Calculated properties

With r²SCAN+rVV10, we obtain for the band of the Al-O stretch of OH bonded to Al (mixed with the motion of the slab's own bonds; 8 modes per cell) on AlN(0001), with OH on three in four of the top Al atoms and H2O on the rest (1.0 nm² cell) (remark: the slab has an unscreened polarization field; noisy force constants) a harmonic band position averaged over modes with intensities as weights of 706 cm-1 and a harmonic wavenumber after deuteration (H → D) of 714 cm-1.
With HSE06, we obtain for a defect pair of tin on a lattice site and silicon on a lattice site (Sn_Ge–Si_Ge) in diamond-cubic Ge (Fd-3m, no. 227) (at the measured lattice, charge 0, C3v symmetry, local vibrational mode: the 2nd highest of 2, mainly a stretch of Sn-Si) a harmonic frequency calculated in the 64-atom host supercell with one k-point of 371 cm-1.
With r²SCAN+rVV10, we obtain for the band of the umbrella of SiH3 bonded to Ge (2 modes per cell) at the reacting site after the step Si2H6(g) → SiH3* + SiH3* (at neighbouring atoms of two dimers in one row (bare Ge and bare Ge)) on (2×1) Si(001) with H termination everywhere else (2.4 nm² supercell) (remark: the product may have lower forms) a harmonic band position averaged over modes with intensities as weights of 864 cm-1 and a harmonic wavenumber after deuteration (H → D) of 640 cm-1.
With ωB97X-D3(BJ), we obtain for gaseous SnOCl⁻ (singlet, anion of: chlorooxotin) a harmonic vibrational frequency of mode 1 of 3 (ascending order) of 161 cm-1, a harmonic vibrational frequency of mode 2 of 3 (ascending order) of 244 cm-1 and a harmonic vibrational frequency of mode 3 of 3 (ascending order) of 810 cm-1.